DFT results

MoW3S4Te4, sheet by r2SCAN -> mean distance to the nearest neighbour 2.522 Å, height between the outermost atoms 3.362 Å, lattice constant a 6.731 Å, mean distance from W to its 6 nearest neighbours 2.572 Å, mean distance from Mo to its 6 nearest neighbours 2.575 Å